| Crystal | Space group | System | Method | Remark | Result |
|---|---|---|---|---|---|
| stannite Cu2S4SiZn | I-42m | electron trapped by its own lattice distortion | DFT-r2SCAN | no self-trapped carrier was found | energy gain of the trapped state over the delocalized state 0.00 eV |
| PtS | P42/mmc | Pt and S on each other's sites, charge: 0 | DFT-r2SCAN | - | formation energy of a pair of neighbouring anti-site defects 4.10 eV |
| Mg2Cd2TeSe3 | C2 | (001) surface, ending in half a plane of Se over Cd, from the bulk band edges | DFT-HSE06 | - | VBM depth below vacuum 6.96 eV |
| CuAlTeSe | Cc | Cu vacancy, in the growth that favours it most | r2SCAN with HSE06 band edges | - | E_f(q = 0, EF = E_VBM) 0.74 eV; E_f(q = -1, EF = E_VBM) 0.81 eV |
| YSc2N3 | P-3m1 | Zr on Sc's site | DFT-HSE06 | - | E(1+/0) - E_VBM 0.91 eV; E_CBM - E(1+/0) 0.00 eV |
| C8H4F3N | P2_1/c | vacant N site | r2SCAN+rVV10 with HSE06 band edges | - | E(1+/0) - E_VBM 0.96 eV; E_CBM - E(1+/0) 3.81 eV; E(0/1-) - E_VBM 4.43 eV; E_CBM - E(0/1-) 0.34 eV |
| AgCdCuSe4Si | I-4 | Sr on the Ag site, under the most favorable growth conditions for the defect | r2SCAN with HSE06 band edges | - | E_f(q = +1, EF = E_VBM) 0.88 eV; E_f(q = 0, EF = E_VBM) 2.23 eV |
| B4Ta3 | Immm | (011) surface, terminated by half a layer of Ta, with B beneath and, on the other side, terminated by half a layer of Ta, with Ta and Ta beneath | DFT-r2SCAN | - | mean surface energy γ 3.82 J/m2; half the trace of the mean surface stress tensor (tensile positive) 3.4 N/m |
| Ag4Sc | I4/m | (110) surface, Ag-terminated, with Ag and Sc beneath | DFT-r2SCAN | - | mean of the two principal surface stresses (tension positive) 0.9 N/m |
| BaSr3Zr4O12 | Pm | (010) surface, ending in BaSrO2 over O and, on the other side, ending in O over O and 2 Zr | DFT-r2SCAN | - | mean surface energy γ 1.16 J/m2; filled surface-state position with respect to the VB maximum 0.77 eV; half the trace of the mean surface stress tensor (tensile positive) 1.5 N/m |
| Ga4O8Si | C2/m | Mg on the Ga site, 4i site at (0.24, 0, 0.64) | r2SCAN with HSE06 band edges | further charges may be stable | photoluminescence linewidth at 300 K for recombination of a conduction-band electron with the defect in charge state 0 0.72 eV |
| Cd2Sn2SbP3 | C2 | P on Sb's site, in the growth that favours it most | r2SCAN+rVV10 with HSE06 band edges | Its formation energy is below zero at every Fermi level, so either the crystal takes up this defect in bulk, or a competing phase that would limit it isn't listed | E_f(q = 0, EF = E_VBM) -0.12 eV |